Calculated properties

r2SCAN on HSE06 geometries predicts that interstitial O (Oᵢ) in alpha-quartz silicon dioxide (P3₂21, trigonal) (q = -1, S = 1/2, approximately C1 symmetry) has a N↑ − N↓ summed over all O atoms of 1.02 electrons and a N↑ − N↓ summed over all Si atoms of -0.03 electrons.